Al(111)/w-Al$_{0.67}$Sc$_{0.33}$N(0001)/Al(111) capacitor in short circuit, 8 cation planes thick, ordered alloy with zigzag chains of the rarer cation, fcc Al strained to fit the film, abrupt single-domain model, polarized from bottom to top, with one N vacancy in the layer of cation plane 2 from the bottom, one per 55 Å², neutral cell
functional: r2SCAN+rVV10
remark: not checked against measurements; an electrode reconstructed
post-relaxation distance from the vacant lattice site to the closest Sc: 2.08 Å
post-relaxation distance from the vacant lattice site to the closest Al: 1.90 Å